compound, symmetry, case, method, remark, result
TS of the protolysis Nb(CH3)3Cl2(g) + CH3OH(g) → Nb(CH3O)(CH3)2Cl2(g) + CH4(g), -, on the singlet potential energy surface, ωB97X-D3(BJ), -, H-C distance (forming bond) 1.46 Å; H-C Mayer bond order (forming bond) 0.35
monoclinic HfO2, P21/c, "Mg on Hf's site next to Ti on Hf's site, net spin 0 μB at charge 0 and 1 μB at charge -1, in a metastable form at charge -1", HISS, one charge is never the lowest (negative U); this method missed its lab check, transition level above valence band (0/-1) 3.90 eV; transition level below conduction band (0/-1) 2.67 eV
Ag at the (21-31) twin GB in Ru (hcp), -, "replacing Ru, 3.21 solute atoms per nm²", r2SCAN + Landauer transport, this method missed its lab check on pure metals' clean boundaries; may not be converged, specific resistance added to the clean boundary's 0.078 fΩ m²; specific resistance 0.845 fΩ m²; mean electron reflection probability 56.1 %; Landauer conductance per area 0.6643 ×10¹⁵ S/m²
pristine β-Si3N4(0001), -, "O atom (in C12H9Co2O6; bonded to C, and to Si of the surface; O-C 1.32 Å, O-surface Si 1.69 Å; one of 2 alike) of reacted dicobalt hexacarbonyl tert-butylacetylene (split into C12H9Co2O6 (on N and Si) and H (on N)), coverage = 0.67/nm2", HSE06 ΔSCF on r2SCAN+rVV10 geometries, "its lab check passed, but had no case like this; the surface is metastable, as it has a lower form; other products may be lower", "core-level O 1s binding energy (from the vacuum level of the adsorbate-free surface, calibrated to one measured line) 537.77 eV"